Computed values

At the HSE06 level, NiPtBi3 intermetallic [P21/m] shows a ΔH_f of -0.15 eV/atom. According to HSE06, the niobium silicide Nb3Si2 [P4/mbm] (remark: doubtful: it includes the strain energy of another functional's geometry) has a ΔH_f of -0.78 eV/atom.